Crystal	Space group	Theory	Result
Sc7Sn2Te2	Imm2	PET-OMat-S (machine-learned potential)	arithmetic mean of the Voigt and Reuss shear moduli 29.85 GPa; E_Hill 78.03 GPa; highest Gamma-point phonon wavenumber of the calculated cell 256.4 cm⁻¹; Hill-averaged Poisson ratio 0.307; polycrystalline longitudinal sound velocity 4.628 km/s; speed of sound (shear waves, polycrystal) 2.442 km/s
Li2IrI2Br4	C2/m	r2SCAN+D3(BJ)	arithmetic mean of the Voigt and Reuss shear moduli 6.92 GPa; E_Hill 18.42 GPa; Hill-averaged Poisson ratio 0.331
ScNiLiAl intermetallic	Imm2	PET-OMat-S (machine-learned potential)	arithmetic mean of the Voigt and Reuss shear moduli 37.83 GPa; E_Hill 98.85 GPa; Hill-averaged Poisson ratio 0.306; polycrystalline longitudinal sound velocity 5.923 km/s; speed of sound (shear waves, polycrystal) 3.129 km/s; Debye temperature Θ_D from the average sound velocity 424.3 K
BaCuZn2	R3m	PET-OMat-S (machine-learned potential)	arithmetic mean of the Voigt and Reuss shear moduli 13.48 GPa; E_Hill 36.33 GPa; c11 82.89 GPa; c12 36.52 GPa; c13 16.50 GPa; c33 61.73 GPa